{"compound": "Si co-doped with Ga (10^20.16 cm⁻³) and Sn (10^20.1 cm⁻³) and grown at 900 °C", "method": "VASP (PBEsol with hybrid band edges)", "remark": "in holes, at the solubility limit", "log10 of the doping limit per cm³": 19.47}
{"compound": "Na3Dy5Cl18", "space_group": "Pm", "method": "r²SCAN", "density [g/cm³]": 4.20, "energy above competing phases [meV/atom]": 52}
{"compound": "Pt-covered Ir(111) held at 170 °C under 10000 Pa", "method": "RPBE", "remark": "counted from water less hydrogen", "energy of adsorbed O [eV]": 2.00}
{"compound": "OsPtSi (osmium platinum silicide)", "space_group": "Pnma", "system": "(210) face", "method": "r²SCAN", "surface energy [J/m2]": 2.11}